First-principles data

* tetragonal hafnium niobium carbide Hf4NbC4 (space group I4/m, no. 87), biaxially strained by -1% in the (001) plane: r2SCAN density of states within about 0.2 eV of the Fermi level 0.443 states/eV per atom, energy relative to the unstrained cell 3.894 meV/atom, mean in-plane stress, positive in tension -4.440 GPa